First-principles data

## the aqueous cleavage of the Si-N bond of Si(OH)3-NH2 (a cluster model of silicon nitride) by acid hydrolysis with H3O⁺, 3 further explicit waters, etchant at 1 mol/L, associative path
LC-ωPBE-D3(BJ)/SMD//B3LYP-D4 results
remark: this method missed its lab check; ωB97M-V's Si-N barriers are far below those from measured etch rates
Gibbs energy of activation at 25 °C taken as the largest increase from the reactants or any preceding minimum: 31.0 kJ/mol
log10 of the reaction rate per bond in 1/s from the Eyring equation at 25 °C with 1 M etchant: 7.4

## water-induced Ga–N bond scission in aqueous Ga(OH)2(H2O)-NH2 (a molecular model of GaN), hydrolyzed in pure water, 3 more waters included explicitly
LC-ωPBE-D3(BJ)/SMD//B3LYP-D4 results
remark: this method missed its lab check; the metal has fewer neighbors than in many solids, so may react far more easily than its film; the metal may hold too few waters; ωB97M-V's barriers on metals are below measured ones
Gibbs energy of activation at 25 °C taken as the largest increase from the reactants or any preceding minimum: 54.0 kJ/mol
log10 of the pseudo-first-order Eyring rate constant per bond in s⁻¹ at 25 °C in pure water: 3.3